Simulation summary

formula, space group, functional, density [g/cm³], energy above competing phases [meV/atom], cohesive energy [eV/atom], states at Fermi level [per eV per atom]
Eu3S2F4, I4/mmm, GGA-PBE, 6.29, -88, 4.94, 1.52